Simulation summary

Calculations on *CH3CH(CH3)N → *CH3C(CH3)N + *H on NiSi2(111) (Si-terminated) with optB88-vdW//rev-vdW-DF2 (remark: not checked against measurements) yield a reaction energy (each species adsorbed separately) of -0.27 eV.
Calculations on a Zn atom (bonded to 4 O and 1 H; to 4 O without the defect; 2.02 Å from the defect) at interstitial H (charge -1; as H on metal; nearest metals Ga at 1.6 Å, Zn at 2.0 Å, Ga at 2.6 Å, Zn at 3.1 Å and In at 3.2 Å) in low-density amorphous structure of InGaZnO4 at 5.53 grams per cubic centimetre with r²SCAN (remark: not checked against measurements; a learned potential made the glass; usually not the lowest form at this charge; without the cell's charged background, about 0.2 eV higher per unit of positive charge; with the core hole its sign may differ) yield an initial-state Zn 1s binding-energy shift (relative to its element's mean in the defect-free film) of 0.10 eV and an initial-state Zn 1s binding-energy shift (relative to the same atom without the defect) of -0.04 eV.
With ωB97M-V//r2SCAN+rVV10 with a CCSD(T) cluster correction, we obtain for the reaction SiH3* → SiH2* + H* (decomposition of an adsorbed fragment; the group's H moves to a surface Si atom that is two bonds from its site) at two neighbouring atoms of a step's edge (Si-SiH3 and bare Si) on otherwise hydrogen-covered (000-1) face of 4H-SiC with bilayer steps (2.62 nm² cell) (remark: r2SCAN+rVV10 missed its lab check on barriers) an activation barrier of 0.70 eV and a reverse barrier of 0.82 eV.
Calculations on an ordered monolayer of the sulfonic acid C10H5F17O3S (R-SO3H → RSO3* + ½ H2, R = 1H,1H,2H,2H-perfluorodecyl) on pristine Cu(111) (3.04 molecules per nm², 1 per cell) with BEEF-vdW on rev-vdW-DF2 geometries (remark: this kind of calculation missed its lab check; such changes were mostly too negative) yield a change in work function on coating of 0.16 eV.